Computed values

Q: What does RPBE on rescaled r2SCAN geometries give for an additional O atom in a-W4N (mean over cells, most stable site half filled in equilibrium with ideal triplet O2 gas) (remark: not checked against measurements; a site's energy may be too low, if the glass itself settled; a most stable site has a host atom moved to another place, and a lower one may have been missed; the glass itself settled at a site, which makes this unsure; a cell of the glass isn't fully settled; the search's rougher settings may have chosen the wrong site or path; a learned potential made the glass)?
A: The log₁₀(p/bar) of the gas at 25 °C is -67.4, the log₁₀(p/bar) of the gas at 100 °C is -51.9 and the log₁₀(p/bar) of the gas at 400 °C is -24.5.